AgAsO2 [No. 12]
functional: GGA-PBEsol
mean distance between the arsenic site and the 5 closest atoms: 2.080 Å